First-principles data

formula & space group & case & theory & result \\
\hline
K2PtC2 & P-3m1 & +2% uniaxial strain along [11-20] & PBE & energy relative to the unstrained cell 0.814 meV/atom; uniaxial stress, positive in tension 0.529 GPa \\
PtTiSi & F$\bar{4}$3m, No. 216 & uniaxial strain ∥ [001]: +0.5% & RPBE & energy relative to the unstrained cell 0.165 meV/atom; uniaxial stress, positive in tension 0.606 GPa \\
Mg2CdZn2O5 & R3m & +0.75% biaxial strain in the (10-10) plane & PBE & electron effective mass 0.19 m_e \\
Al$_4$Ga$_2$SbAs$_5$ & P3m1, No. 156 & - & GFN1-xTB (tight binding) & volume 23 Å³/atom \\
Hf3Ti2Ga3 & P63/mcm & - & BLYP & magnetic moment 0.1 μB/atom \\
Ga$_2$NI & P$\bar{6}$m2, No. 187 & in the Ga$_2$NBr lattice & r²SCAN+rVV10 & mean distance to the nearest neighbour 2.405 Å; mean distance from the I site to its 3 nearest neighbours 3.116 Å \\
Ga3Al3PAs5 & P3m1 & on the lattice of In3Al3PAs5 & PET-OMat-S+D3(BJ) (machine-learned potential) & bulk modulus 40 GPa \\
cubic potassium hexabromotellurate(IV) & Fm$\bar{3}$m, No. 225 & - & PBE0@PBE & calculated smallest direct gap 3.526 eV \\